Computed values

EuZn11 (space group I41/amd), Li substituting for Zn (site 1 of 3), 1 in 22 | PET-OMat-S (machine-learned potential) | substitution energy E_sub: -0.59 eV
NiK3O2 (space group P41212), neutral interstitial hydrogen atom, supercell size: 24 atoms | r²SCAN+rVV10 | net spin magnetisation per cell: 5 μ_B | maximum local spin moment: 1.267 μ_B
Mn5V4Nb(101) (space group P4/mmm), 5.6 Å thick film | r²SCAN | mean nearest-neighbour (NN) spacing: 2.289 Å | slab thickness between the outermost nuclei: 4.769 Å | minimum atomic pair distance r_min: 2.192 Å
CuLi4NCl2(010) (space group Immm), 14.7 Å thick film | r²SCAN | electron affinity (EA): 1.50 eV
Ge2Si2C (space group Cm) | LDA (remark: doubtful: it includes the strain energy of another functional's geometry) | formation energy from the elements: 0.29 eV per atom
Ca4Y7PbO16 (space group Cm), close pair | HSE | calculated largest gap near EF: 2.698 eV | calculated electronic gap between occupied and empty levels: 2.698 eV | energy change ΔE on forming the pair from isolated defects: -0.869 eV
HgBeS2 (space group Pmn21) | v2-sregTM | electron band mass: 0.24 mₑ
YZrBi (space group I4/mmm), Sb substituting for Bi, 1 in 10 | r²SCAN+rVV10 | substitution energy E_sub: -0.76 eV
GaPdZr2(110) (space group P4/mmm), 6.4 Å thick film | r²SCAN+SOC | electronic density of states near the Fermi level (within about 0.2 eV): 0.823 states/eV per atom
Co3Ba2O5 (space group Immm) | GGA-PBEsol | electronic density of states near the Fermi level (within about 0.4 eV): 0.788 states/eV per atom | DOS spin polarization near EF: -61.27 % | maximum local spin moment: 2.135 μ_B
CrSeBr (space group P3m1), sheet, 2 layers | LDA (remark: doubtful) | valence band maximum below the vacuum level: 5.01 eV
Tl3TiOF5 (space group P1) | SOGGA | calculated largest gap near EF: 3.539 eV | calculated electronic gap between occupied and empty levels: 3.539 eV
ordered Ta0.5Nb0.5N (space group P-3m1), nitrogen-site sulfur, 25% S doping | GGA-PBEsol | electronic density of states near the Fermi level (within about 0.4 eV): 0.418 states/eV per atom
PtRh4(101) (space group I4/m), 9.7 Å thick film | GGA-PBEsol | surface energy per unit area: 2.78 J m-2
CuNiTe, film with its surfaces parallel to the (001) planes, thickness ≈ 12 Å, indices referred to the ordered cell | LDA | electronic density of states near the Fermi level (within about 0.2 eV): 0.686 states/eV per atom
PbIn9Ag2 (space group Cm), close dopant pair | HSE | electronic density of states near the Fermi level (within about 0.4 eV): 0.387 states/eV per atom